Simulation summary

* Cu4GeSiSb4 in Amm2: PET-OMAD-S (machine-learned potential) (remark: doubtful: it relaxed to a cell whose proportions differ from the given one's by over 8%) ΔH$_{f}$ 0.27 eV atom⁻¹